wurtzite aluminum nitride, O_N-Ge_Al associate, charge +1, spin 1/2, about Cs symmetry, nucleus: Al with 1 O at 1.83 Å and 3 N at 1.86 to 1.89 Å, 3.29 Å from the atom with the most spin, mean of 2 alike; DD-PBE0 on HSE06 geometries (remark: this charge is never the stable one); quadrupole coupling eQVzz/h of ²⁷Al: 7.60 MHz; net spin on the atom (in its Voronoi cell): 0.005 electrons